Formula, Case, Method, Remark, Result
polar orthorhombic (Pca21) ZrO2 with Ce on 6.25% of the cation sites, "(001) film at -3% biaxial strain, one quasi-random Zr30Ce2O64 cell, lowest unconstrained path found for polarization reversal in 32 formula units", GGA-PBEsol, not checked against measurements; the path passes a structure below both polar states, ferroelectric switching barrier 29.3 meV per formula unit
polar Pca2₁ phase of HfO₂ with 3.12 cat.% Ca and compensating vacancies on 1.56% of O sites, "(001) film at +1% biaxial strain, one quasi-random Hf31CaO63 cell, uniform polarization reversal through the tetragonal structure", r²SCAN, "not checked against measurements; the tetragonal structure is no minimum here, so the path may pass by others", "ferroelectric switching barrier 67.5 meV per formula unit; reaction energy of polarization switching, E_final − E_initial, without dopant rearrangement 14.1 meV per formula unit; ½ΔP on switching, c-axis component 44.4 μC cm⁻²"
polar orthorhombic (Pca21) Hf0.5Zr0.5O2 with Ce on 6.25% of the cation sites, "(001) film at -3% biaxial strain, one quasi-random Hf15Zr15Ce2O64 cell, uniform polarization reversal with oxygen crossing the cation planes, through Pbcm", GGA-PBEsol, not checked against measurements, "ferroelectric switching barrier 107.3 meV per formula unit; reaction energy of polarization switching, E_final − E_initial, without dopant rearrangement -0.4 meV per formula unit; ½ΔP on switching, c-axis component 67.6 μC cm⁻²"
"Ta,N-codoped polar orthorhombic ZrO₂ (Pca2₁) with Ta on 3.12% of cation sites and N on 1.56% of anion sites", "stress-free, one quasi-random Zr31TaO63N cell, uniform polarization reversal with oxygen crossing the cation planes, through Pbcm", GGA-PBEsol, not checked against measurements, "ferroelectric switching barrier 133.1 meV per formula unit; reaction energy of polarization switching, E_final − E_initial, without dopant rearrangement 3.2 meV per formula unit; ½ΔP on switching, c-axis component 66.2 μC cm⁻²"